DFT results

reaction AlCpI2* → AlI2* + (Cp)* on Al-terminated D023-ZrAl3(110) by RPBE//rev-vdW-DF2 => activation barrier from the adsorbed reactant 0.42 eV, energy of the transition state relative to the gas-phase reactant -0.67 eV
SiH3Cl* dissociation into SiH2Cl* and H* on the Si-terminated (112) surface of tetragonal MoSi2 with 19.4 preadsorbed Mo atoms per nm², 1.24 nm² cell by RPBE//rev-vdW-DF2 (remark: an adsorbed state may be short-lived; it may split as it lands; the path may rise further; only an estimate, as no saddle converged) => activation barrier from the adsorbed reactant 0.24 eV